DFT results

r²SCAN gives La3AlO (Pm-3m) (+2.25% shear strain between [110] and [001]) a mean NN distance of 2.723 Å, a shortest O–X distance (X in the first shell) of 2.519 Å and a largest O–ligand distance in the first coordination shell of 2.520 Å.

r²SCAN predicts that pseudocubic Si$_3$P$_4$ (No. 215) (ε$_{biax}$ = +1.5% in the (110) plane, all other strains zero) has an elastic strain energy of 5.164 meV atom⁻¹ and an average in-plane stress (tensile positive) of 2.913 GPa.

DD-PBE0 predicts that rhombohedral Ba$_2$LaSbO$_6$ (No. 148) has a calculated electronic band gap of 6.6 eV.

GGA-PBEsol gives tetragonal titanium silicide (TiSi) (No. 123) (at the lattice parameters of TiAl) (remark: doubtful) a ⟨v$_F$⟩ of 4.378 10⁵ m/s.

r2SCAN+rVV10 gives rhombohedral zinc indium tin oxide (ZnIn$_2$SnO$_6$) (No. 146) (+2.4% uniaxial strain parallel to [0001]) a volume of 12 Å^3/atom.

HISS gives rhombohedral In$_3$Al$_2$N$_3$Sb$_2$ (No. 160) a calculated electronic band gap of 0.0 eV.

r²SCAN predicts that monoclinic scandium tantalum oxide (ScTaO$_4$) (No. 14) has a volume of 12 Å^3/atom.

GFN1-xTB (tight binding) predicts that trigonal GeSi$_6$C (No. 156) (ε$_{biax}$ = +1.5% in the (0001) plane) has a volume of 20 Å^3/atom.

ωB97X gives Ca6Bi3IBr2 (C2/m) a calculated electronic band gap of 4.9 eV.

r²SCAN gives monoclinic ordered Ge$_{0.125}$Si$_{0.875}$ (No. 8) (ε$_{biax}$ = -1.6% in the (001) plane) a volume of 20 Å^3/atom.

r2SCAN+D3(BJ) gives Sc2SiGeS6 (R3) (on the lattice of Sc2SiGeSe6) a mean NN distance of 2.301 Å and an average S-site bond length (first coordination sphere) of 2.217 Å.

BEEF-vdW predicts that monoclinic Ba$_2$Ag$_5$BiSe$_5$S (No. 8) has a calculated electronic band gap of 1.0 eV.

HSE gives Ti2Ag2Cu2InAl (P-4m2) a near-Fermi-level density of states (DOS, window half-width ≈ 0.2 eV) of 0.378 states/eV per atom.

r²SCAN predicts that trigonal lanthanum titanium platinum germanide (LaTiPt$_2$Ge$_2$) (No. 164) has a near-Fermi-level density of states (DOS, window half-width ≈ 0.2 eV) of 0.605 states/eV per atom, a Drude ħω_p (rms average over x, y and z) of 3.350 eV, an in-plane Drude plasma frequency of 3.208 eV, a ħω_p,c of 3.617 eV, an orientation-averaged ρλ product of 19.01 10⁻¹⁶ Ω m² and a basal-plane ρλ of 21.29 10⁻¹⁶ Ω m².

r²SCAN predicts that Au3NbSe2STe (Cm) has a hole effective mass m$_h$* harmonically averaged over directions of 0.413 m_e, a highest Gamma-point phonon wavenumber of the calculated cell of 375.7 cm⁻¹ and an energy of mixing ΔE$_{mix}$ (reference states: Au$_3$NbSe$_3$Te and Au$_3$NbS$_3$Te, both in space group R3m) of -1.669 meV atom⁻¹.

PET-OMat-S (machine-learned potential) gives tetragonal Ti-Au-Zn compound Ti$_3$AuZn$_2$ (No. 99) an enthalpy of formation of -0.2 eV/atom.

GGA-PBEsol predicts that rhombohedral indium silver antimonide (InAg$_2$Sb) (No. 166) has a compression modulus of 71 GPa.

r²SCAN gives Mg3Zn4O7 (R3m) (+2% biaxial strain in the (0001) plane) a volume of 12 Å^3/atom.

PET-OMat-S (machine-learned potential) predicts that trigonal titanium niobium aluminum carbide (TiNb$_2$AlC$_2$) (No. 156) has a volume of 13 Å^3/atom.

HSE predicts that MgPbF6 (R-3) has a calculated E$_g$^dir of 4.172 eV.

WC gives rhombohedral potassium samarium selenide (KSmSe$_2$) (No. 166) a total magnetic moment per atom of 1.2 μB per atom.

HSE predicts that rhombohedral ordered GeS$_{0.25}$Se$_{0.25}$Te$_{0.5}$ (No. 160) (ε$_{biax}$ = -1% in the (0001) plane) has a calculated E$_g$^dir of 1.035 eV.

SevenNet-l3i5 (machine-learned potential) gives monoclinic V-Au compound VAu (No. 10) a volume of 16 Å^3/atom.

HSE12 predicts that SrHfSi2O7 (Cmcm, #63) has a calculated E$_g$^dir of 6.851 eV.

r²SCAN gives tetragonal ordered Na$_{0.5}$Li$_{1.5}$Te (No. 115) a hole effective mass m$_h$* harmonically averaged over directions of 0.589 m_e.

OFR2 predicts that hexagonal Co$_6$SiGe$_2$ (No. 189) (remark: doubtful: it includes the strain energy of another functional's geometry) has an enthalpy of formation of -0.1 eV/atom.

GGA-PBEsol predicts that Al3Sn (Pm-3m) has a volume of 19 Å^3/atom.

r²SCAN predicts that cubic Au-Cu compound Au$_3$Cu (No. 221) (ε$_{biax}$ = -2% in the (110) plane) (remark: doubtful: the k-mesh, or the interpolation on it, may be too coarse) has a near-Fermi-level density of states (DOS, window half-width ≈ 0.2 eV) of 0.289 states/eV per atom and a ⟨v$_F$⟩ of 9.114 10⁵ m/s.

GGA-PBEsol predicts that tetragonal Ca-Mg-Ag compound CaMg$_2$Ag$_2$ (No. 139) (ε$_{biax}$ = +1% in the (100) plane) has a lowest zone-center optical phonon frequency (negative if imaginary) of 81.55 cm⁻¹.

r²SCAN gives cubic Mn-Ni compound MnNi$_7$ (No. 225) an enthalpy of formation of -0.1 eV/atom.

SevenNet-0+D3(BJ) (machine-learned potential) predicts that cubic scandium niobium oxide (ScNbO$_4$) (No. 216) has a shear modulus (VRH average) of 9.44 GPa, a modulus of elasticity (Hill average) of 27.14 GPa, a C$_{11}$ of 79.46 GPa, a C$_{12}$ of 67.76 GPa, a C$_{44}$ of 13.02 GPa and a polycrystalline Poisson's ratio ν (Hill average) of 0.437.

GGA-PBEsol predicts that HfAu5Al (P4/mmm) (on the lattice of HfPt5Al) has a calculated electronic band gap of 0.0 eV.